Computed values

[HISS] near-interface O vacancy in a-Al₂O₃/β-Ga₂O₃(2̄01), d = 3.7 Å from interface 1 into a-Al₂O₃, local coordination 3 × Al (remark: one site in one model; shallow levels aren't counted; a lower structure may be missing): preferred charge state for Fermi level at VBM (β-Ga₂O₃) = 2 e, favoured charge state q at E_F = E_CBM of β-Ga₂O₃ = 0.00 e
[r²SCAN] near-interface O vacancy in a-SiO₂/β-Ga₂O₃(2̄01), d = 3.0 Å from interface 1 into a-SiO₂, local coordination 2 × Si (remark: one site in one model; shallow levels aren't counted): preferred charge state for Fermi level at VBM (β-Ga₂O₃) = 2 e, favoured charge state q at E_F = E_CBM of β-Ga₂O₃ = 0.00 e